Computed values

Calculations on NiGeO<sub>2</sub> [C2/m] with r²SCAN+U yield a formation energy of -0.89 eV per atom.

Calculations on the (100) surface of AcSb [Fm-3m] with r²SCAN+rVV10 yield a work function of 3.81 eV.